CoBTe3 in No. 147
functional: r2SCAN+rVV10
remark: the magnetic order is undecided
largest local moment: 2.22 μB
volume magnetization μ0M: 0.10 T
spin polarization ratio at the Fermi energy (absolute value): 73 %
energy of the lowest non-ferromagnetic order relative to the ferromagnetic state: -3 meV per magnetic atom

Cu2RhSc in No. 143
functional: r2SCAN
total magnetic moment per atom: 0.00 μ_B/atom

VCa5P4 in No. 26
functional: r2SCAN
mass per unit volume: 2.61 g/cm^3
ΔE vs. competing phases: 148 meV/atom
crystal binding energy relative to isolated atoms: 3.98 eV atom⁻¹

Ca2Ge2O8 in No. 2
functional: r2SCAN
calculated smallest valence-to-conduction band separation at the same k-point: 1.06 eV

MoPbO4 in No. 13
functional: HSE06
calculated band gap: 2.86 eV

CoMgCuO3 in No. 11
functional: r2SCAN+U
mass per unit volume: 5.56 g/cm^3
ΔE vs. competing phases: 25 meV/atom

ZnSi2Bi2 in P3
functional: r2SCAN+rVV10
volume: 25.7 Å^3/atom

Ta9Si7 in I-42m
functional: the learned potential PET-MAD, at its own relaxed structure and not DFT's
equilibrium volume predicted by a machine-learned interatomic potential: 15.40 Å^3/atom
formation energy from a machine learning potential at its own optimized geometries: -0.525 eV atom⁻¹
machine-learned force field energy above the hull of competing phases at MLFF-optimised geometries: 96 meV/atom

LaSbSe in No. 62
functional: r2SCAN+rVV10
E_f: -1.63 eV atom⁻¹

V2Ba3O8 in No. 166
functional: G0W0 with the Bethe-Salpeter equation (from r2SCAN)
lowest direct exciton energy (G0W0+BSE): 4.22 eV
calculated exciton binding energy Eb accounted for in the optical band gap: 2.12 eV

SrCoMoN3 in C2/m
functional: r2SCAN
volume: 14.8 Å^3/atom

PtRh3Co12 in No. 160
functional: r2SCAN
E_f: -0.02 eV atom⁻¹